Calculated properties

We ran r2SCAN+rVV10 on a Sb2Te(0001) (P-3m1)/Ba2ZnBi2(010) (Ibam) stack and found that its d_min (film–substrate) is 3.49 Å and its interfacial dipole shift is 1.20 eV.